Computed values

Compound, Space group, Theory, net spin moment [μB per atom]
CaNiSi2, Cmcm, r²SCAN, 0.00